Simulation summary

Formula  Space group  Functional  Formation energy from the elements [eV per atom]
Al<sub>5</sub>As<sub>3</sub>SeS<sub>2</sub>  Pmc2<sub>1</sub>  r2SCAN+rVV10  -0.84
K<sub>8</sub>FeSb<sub>7</sub>S<sub>16</sub>  C2  r2SCAN+rVV10  -0.86
KLiAgAsSe<sub>2</sub>S<sub>2</sub>  C2  r2SCAN+rVV10  -0.69
Pb<sub>7</sub>Al<sub>16</sub>CrSe<sub>16</sub>S<sub>16</sub>  P2  HSEsol  -0.99
NiRu<sub>8</sub>Zn<sub>7</sub>Sb<sub>8</sub>  Fm-3m  r2SCAN+rVV10  -0.20
GeSbTe<sub>3</sub>  R3m  r2SCAN+rVV10  -0.06
Zr<sub>2</sub>N  I4<sub>1</sub>/amd  r2SCAN meta-GGA  -1.38
Ge<sub>2</sub>ClF<sub>3</sub>  P2<sub>1</sub>3  r2SCAN meta-GGA  -1.83
Ba<sub>2</sub>MgCl<sub>6</sub>  P-3  r2SCAN+rVV10  -2.75
Ca<sub>5</sub>MgSnO<sub>8</sub>  Immm  HSE06 hybrid DFT  -2.70
Co7RhAs16O48  C2/m  r2SCAN+U  -1.41
KGdZn6Ni12O32  Cm  r2SCAN+U  -1.10